Computed values

| Crystal | Case | Method | Remark | Site-projected s spin magnetisation (PAW sphere) [electrons] | l = 1 projected spin population in the atom's PAW augmentation sphere [electrons] | net spin of d character in the atom's projector augmented-wave sphere [electrons] |
|---|---|---|---|---|---|---|
| amorphous In-Zn oxide (In:Zn = 1:2) | In atom (neighbours O at 2.08, 2.14, 2.14, 2.18 and 2.24 Å; nearest metal Zn at 2.93 Å; 7.38 Å from the defect) at an O vacancy (charge +1; the missing O was bonded to 1 In and 3 Zn; nearest metals In at 2.2 Å, Zn at 2.4 Å, Zn at 2.5 Å, Zn at 2.6 Å and Zn at 3.3 Å) | HSE06 on r²SCAN geometries | a learned potential made the glass; the structure isn't a minimum in HSE06; it may ionize in a larger cell; this form is never the stable one in HSE06 | 0.000 | 0.000 | 0.000 |